First-principles data

formula	symmetry	system	functional	remark	result
IrCo3Si4	R3, #146	+1.5% shear deformation between [0001] and [1-100]	DFT-PBE	-	energy relative to the unstrained cell 0.770 meV/atom; shear stress 1.433 GPa
Al5GaAs4Sb2	P1, #1	(100)-plane biaxial strain: +2%, cell clamped out of plane	CHGNet 0.3.0 (machine-learned potential)	-	energy relative to the unstrained cell 6.449 meV/atom; mean in-plane stress, positive in tension 1.964 GPa
HfZrO4	P21/m	+1.6% biaxial strain in the (001) plane, other dimensions held	DFT-PBEsol	-	energy relative to the unstrained cell 6.381 meV/atom; mean in-plane stress, positive in tension 6.106 GPa
Cu2InAlO4	C2/m, #12	[100] axis strained uniaxially by +0.5%	SevenNet-0+D3(BJ) (machine-learned potential)	-	energy relative to the unstrained cell 0.256 meV/atom; uniaxial stress, positive in tension 1.374 GPa
Ba2TiSnO6	Pmm2, #25	ε = +1.6% along [001], all other strain components zero	rigid-ion Morse (force field)	doubtful	energy relative to the unstrained cell 2.513 meV/atom; uniaxial stress, positive in tension 3.639 GPa
perovskite EuTiO3	Pm-3m, #221	+0.5% biaxial strain parallel to (001)	SevenNet-l3i5 (machine-learned potential)	-	energy relative to the unstrained cell 0.642 meV/atom; mean in-plane stress, positive in tension 1.672 GPa
SnGeSeTe	-	free-standing 2D crystal, uniaxial Δa/a_0 = +3% at fixed transverse dimensions, with a the shortest lattice vector	rev-vdW-DF2	-	energy relative to the unstrained cell 4.675 meV/atom; uniaxial stress, positive in tension 2.116 N/m
B2AsSb	R3m	+1% uniaxial strain along [0001]	MACE-MPA-0+D3(BJ) (machine-learned potential)	-	energy relative to the unstrained cell 0.966 meV/atom; uniaxial stress, positive in tension 1.953 GPa
ordered Mg0.5Zn0.5Te	P3m1, #156	+4.5% biaxial strain parallel to (11-20)	DFT-PBEsol	-	energy relative to the unstrained cell 27.51 meV/atom; mean in-plane stress, positive in tension 3.173 GPa
hcp La	-	-1.6% biaxial strain parallel to (0001)	PET-OMat-S (machine-learned potential)	-	energy relative to the unstrained cell 2.501 meV/atom; mean in-plane stress, positive in tension -0.707 GPa
PdPtCo2O4	C2/m, #12	ε = +3% along [001], all other strain components zero	PET-OMat-S (machine-learned potential)	-	energy relative to the unstrained cell 7.838 meV/atom; uniaxial stress, positive in tension 7.710 GPa
3R-InSe	-	ε = -3% along [0001], all other strain components zero	DFT (LDA)	-	energy relative to the unstrained cell 4.480 meV/atom; uniaxial stress, positive in tension -1.544 GPa
ZrW2MoN4	P2/m, #10	[100] axis strained uniaxially by +1.6%	DFT-PBEsol	-	energy relative to the unstrained cell 3.295 meV/atom; uniaxial stress, positive in tension 6.547 GPa
HfSSe	P3m1	-1.5% uniaxial strain along [0001]	rev-vdW-DF2	-	energy relative to the unstrained cell 0.760 meV/atom; uniaxial stress, positive in tension -0.730 GPa
CaCu2ZrS4	Pc, #7	(100)-plane biaxial strain: +3.6%, cell clamped out of plane	DFT-PBEsol	-	energy relative to the unstrained cell 25.35 meV/atom; mean in-plane stress, positive in tension 5.974 GPa
TiNbMo2	Imm2, #44	[100] axis strained uniaxially by +1.6%	PET-OMat-S (machine-learned potential)	-	energy relative to the unstrained cell 2.654 meV/atom; uniaxial stress, positive in tension 3.226 GPa
Sn2GeSiO8	Cmmm, #65	+3% biaxial strain parallel to (001)	rigid-ion Morse (force field)	-	energy relative to the unstrained cell 25.78 meV/atom; mean in-plane stress, positive in tension 12.58 GPa
BN	F-43m, #216	[111] axis strained uniaxially by +1.5%	DFT (LDA)	-	energy relative to the unstrained cell 3.975 meV/atom; uniaxial stress, positive in tension 14.56 GPa
α-quartz SiO2	P3_121, #152	(0001)-plane biaxial strain: +2.4%, cell clamped out of plane	Tersoff (force field)	-	energy relative to the unstrained cell 7.916 meV/atom; mean in-plane stress, positive in tension 3.816 GPa
Ta4Ru2N3	C2/m, #12	(001)-plane biaxial strain: +1.5%, cell clamped out of plane	MACE-MPA-0 (machine-learned potential)	-	energy relative to the unstrained cell 8.889 meV/atom; mean in-plane stress, positive in tension 7.185 GPa
ordered Ga0.75Al0.25P	Amm2, #38	-0.75% biaxial strain parallel to (001)	GFN1-xTB (tight binding)	-	energy relative to the unstrained cell 0.827 meV/atom; mean in-plane stress, positive in tension -0.809 GPa
ZrSe2	-	free-standing 2D crystal, +1.5% in-plane uniaxial strain perpendicular to the shortest lattice vector	PET-MAD-S 1.6+D3(BJ) (machine-learned potential)	-	energy relative to the unstrained cell 1.968 meV/atom; uniaxial stress, positive in tension 0.997 N/m
In3GaN4	C2/m	+0.8% biaxial strain in the (001) plane	GFN1-xTB (tight binding)	-	energy relative to the unstrained cell 1.266 meV/atom; mean in-plane stress, positive in tension 1.859 GPa
Al2Se2ClBr	Pmm2, #25	-1.2% biaxial strain parallel to (001)	PBE+D3(BJ)	-	energy relative to the unstrained cell 2.772 meV/atom; mean in-plane stress, positive in tension -1.597 GPa